Simulation summary

orthorhombic magnesium vanadium oxide (MgVO$_{3}$) in Cmcm by GGA-PBEsol (remark: without LO-TO splitting) -> highest zone-center phonon frequency 980 cm⁻¹